[r2SCAN] Ga₂O₃ (C2/m), decohesion at a (100) layer of interstitial hydrogen atoms, β-gallia structure, axes ordered b < c < a, monoclinic angle 104°, H coverage 5.64 nm⁻² or 1 per 2D primitive cell, neutral cell, cleavage across a 1.83 Å interplanar gap, both faces O-terminated: unrelaxed separation energy at an opening displacement of 2.2 Å = 1.041 J/m2, energy per unit area to pull the two halves far apart without relaxation = 1.182 J/m2